Computed values

HSE06 ΔSCF on r2SCAN+rVV10 geometries gives a surface Al atom (bonded to 3 N and F; 1.8 Å below the adsorbate-free surface's top heavy atom) beside intact adsorbed HF on F/AlN(0001) at θ = 0.75 F per surface Al (at a coverage of 1.00/nm²) (remark: its lab check passed, but had no case like this; the slab has an unscreened polarization field; partly dissociated, with a bond stretched by over 18%; the slab's own field lowers the top's lines by roughly 0.55 eV against the substrate's; a bond of the surface opens) an aluminum 2p3/2 core-electron binding energy shift (ΔCEBE) from the same level in the substrate of 1.01 eV.
PBEsol ΔSCF on r2SCAN+rVV10 geometries predicts that a surface Al atom (bonded to 3 O, and to N of the adsorbate; 0.3 Å above the adsorbate-free surface's top heavy atom; one of 2 alike) beside intact adsorbed Ta(NtBu)(NEt2)3 on clean α-Al₂O₃(0001) surface (at a coverage of 0.73/nm²) (remark: its lab check passed, but had no case like this; partly dissociated, with a bond stretched by over 18%) has an aluminum 2p3/2 core-electron binding energy shift (ΔCEBE) from the same level in the substrate of -0.92 eV.